First-principles data

formula & symmetry & case & theory & remark & result \\
\hline
amorphous Ga$_2$O$_3$ & - & Ga atom (bonded to 5 O; 3.60 Å from the defect) at interstitial H (charge +1; as a hydroxyl; nearest metals Ga at 2.3 Å, Ga at 2.6 Å, Ga at 2.7 Å, Ga at 2.7 Å and Ga at 2.9 Å) & r²SCAN & such values missed their lab check; a learned potential made the glass & ⁷¹Ga quadrupole coupling C_Q (eQV_zz/h) 17.2 MHz; asymmetry parameter η of the electric field gradient tensor 0.70 \\
the reaction CoCp(CO)2* → Co(CO)2* + (Cp)* on Si-terminated CoSi2(111) precovered with 6.1 Co per nm² & - & 1.49 nm² cell & harmonic transition-state theory on r²SCAN+rVV10//rev-vdW-DF2 & the same calculation in rev-vdW-DF2 missed its lab check on clean surfaces' barriers; may include the slab's own magnetism; an adsorbed state may be short-lived; it may split as it lands; may be too fast, as any rise to the separated fragments isn't counted; DFT didn't follow the whole path & decadic logarithm of the forward rate coefficient in s⁻¹ at 200 °C 10.5; decadic logarithm of the forward rate coefficient in s⁻¹ at 300 °C 11.1; decadic logarithm of the forward rate coefficient in s⁻¹ at 400 °C 11.5 \\
amorphous In-Ga-Zn oxide (In:Ga:Zn = 2:1:1) & - & In atom (bonded to 6 O; 3.93 Å from the defect) at an O vacancy (charge +2; the missing O was bonded to 2 In and 1 Ga; nearest metals In at 2.0 Å, In at 2.3 Å, Ga at 2.5 Å, In at 3.1 Å and In at 3.4 Å) & r²SCAN & such values missed their lab check, which had only other elements; a learned potential made the glass; includes a lasting rearrangement of the glass & QCC C_Q for In-115 -157 MHz; asymmetry parameter η of the electric field gradient tensor 0.21 \\
Sn_3 cluster on monolayer MoTe$_2$ & - & lowest heaped or upright form & r²SCAN+rVV10 & - & minimum Sn–Sn distance within the cluster 2.73 Å; nearest-neighbour distance to surface Te 3.07 Å; total Bader charge of the cluster 0.17 e; sum of the Hirshfeld spin moments of the cluster atoms 0.0 Bohr magnetons; adhesion energy relative to the free cluster frozen in its supported geometry (positive = bound) 1.20 eV \\
single interstitial In atom in a-HfO$_2$ & - & charge +1, mean over cells' lowest sites & r²SCAN & a learned potential made the glass & Bader charge of In 0.86 e; total magnetic moment 0.0 Bohr magnetons \\
ZrHfO$_4$ & #7 & H–C complex (H$_{i}$–C$_{O}$), on the O site with 2 Hf + 1 Zr neighbours at a mean 2.11 Å, net spin 1 μB at charge 0 and 0 μB at charge -1, in a metastable form at charge -1 & HSE06 & one charge is never the lowest (negative U); such barriers missed their lab check, and real ones can be far lower & classical electron capture barrier at charge 0 from the configuration coordinate diagram 0.88 eV; Marcus barrier for electron capture in charge state 0 0.65 eV \\
SiH$_3$CH$_3$ adsorbed on Si-terminated IrSi(011) (axes b < a < c) precovered with 5.1 F per nm² & - & 1.57 nm² cell & rev-vdW-DF2 & this method missed its lab check on clean surfaces; it may split as it lands & surface binding energy of the adsorbate, E$_b$ (negative if bound) -0.74 eV \\
amorphous HfOF$_2$ & - & top Hf atom (originally bonded to 6 F) carrying 1 HCOO (the surface has 1 F fewer), 1.39 nm² cell & r²SCAN+rVV10 & one site of one small amorphous model & Hf Bader charge 2.89 e; sum of the Bader charges of the ligands -0.71 e; outward relaxation of the Hf atom 0.07 Å; shortest bond distance from the Hf atom to the surface 1.98 Å; remaining surface coordination of the Hf atom, ligands excluded 4 \\
amorphous SiO$_2$ surface with Si-CH$_3$ species at an areal density of 4.1 nm⁻² & - & C atom (bonded to 2 H, O and C; one of 4 alike) of intact adsorbed Hf(OEt)4, coverage 0.34 per nm² & PBEsol ΔSCF on r²SCAN+rVV10 geometries & its lab check passed, but had no case like this; one small patch, and a learned potential made the glass & C 1s core ionization energy (relative to the vacuum level of the surface with no adsorbate, calibrated using one experimental peak) 290.89 eV \\
inward oxygen diffusion at ScSi(010) (Sc-terminated) & - & axes c < a < b, 1.7 O atoms/nm², from its most stable site on the surface to that up to 2.15 Å deep & rev-vdW-DF2 + harmonic transition-state theory & not checked against measurements; run without spin, though it may be magnetic & log₁₀(k/s⁻¹) at 200 °C -11.0; log₁₀(k/s⁻¹) at 300 °C -6.9; log₁₀(k/s⁻¹) at 400 °C -4.0 \\
a single Si adatom on Mo(100) & - & - & transition-state theory on RPBE with PBEsol's prefactor & the same calculation in r2SCAN+rVV10 missed its lab check on barriers; the prefactor is assumed, and may be tenfold off & surface exchange rate per path for the adatom at 25 °C 2.5e-18 s⁻¹; surface exchange rate per path for the adatom at 100 °C 3.4e-12 s⁻¹; surface exchange rate per path for the adatom at 250 °C 3.3e-05 s⁻¹; surface exchange rate per path for the adatom at 400 °C 0.25 s⁻¹ \\
hydroxylated α-Al$_2$O$_3$(0001) surface with 15.3 bridging OH groups per nm² & - & band of the torsion of CH3 bonded to Si (mixed with the skeletal bend at OH bonded to two Al; 3 modes per cell) at the reacting site before the step O-SiMe3* + ZnEt2 → O-ZnEt* + SiMe3Et (earlier: SiMe3(NMe2) binds at O-H and loses NMe2 as HNMe2), 1.4 nm² cell & rev-vdW-DF2 & such values missed their lab check in r2SCAN+rVV10; less sure, as it couples to atoms that were held & harmonic freq. (intensity-weighted avg.) 323 1/cm \\
Sb substituting for Si at the coincidence interface of Si-terminated NiSi2(111) with O-terminated α-quartz SiO2(0001) & - & one solute atom per 0.88 nm², matched at 7:4 surface cells, rotated by 19.1°, SiO2 strained by 2.4% and 2.4% & r²SCAN & not checked against measurements; an idealized interface, with no sites tried inside the SiO2; the partner has distorted & min E$_{seg}$ vs. substitutional solute in bulk NiSi$_2$ (E$_{seg}$ < 0: segregation favored) -2.51 eV \\
polar orthorhombic (Pca21) Hf0.5Zr0.5O2 with Zn on 3.12% of the cation sites and compensating vacancies on 1.56% of the O sites & - & (001) film at -2% biaxial strain, one quasi-random Zr16Hf15ZnO63 cell, uniform polarization reversal through the tetragonal structure & PBEsol & not checked against measurements & energy barrier to polarisation reversal, ΔE$_b$ 47.2 meV per formula unit; ΔE(reversed − initial), same dopant site occupancy 11.9 meV per formula unit; spontaneous polarisation along c, taken as half the switched charge 56.1 μC/cm² \\
bare Cu$_2$O(111) slab & - & recoil ejection of O from the surface, kick along the outward normal to the O atom, which has 4 O-Cu bonds to the surface and lies 1.14 Å below the highest atom, 1.24 nm² cell at 0 K & RPBE on r²SCAN geometries & not checked against measurements & energy required to fully detach neutral O without re-optimisation of any atomic positions 5.68 eV \\
reaction Al(dmap)Cl* → AlCl* + dmap* on Al/Cu-terminated η2-CuAl(001) (axes b < c < a) & - & dmap: 1-dimethylamino-2-propoxide & harmonic transition-state theory on rev-vdW-DF2 & this method missed its lab check on barriers; DFT didn't follow the whole path & decadic logarithm of the forward rate coefficient in s⁻¹ at 200 °C -0.9; decadic logarithm of the forward rate coefficient in s⁻¹ at 300 °C 1.5; decadic logarithm of the forward rate coefficient in s⁻¹ at 400 °C 3.2; log10(k$_{rev}$/s⁻¹) at 300 °C, per site at unit coverages 5.9 \\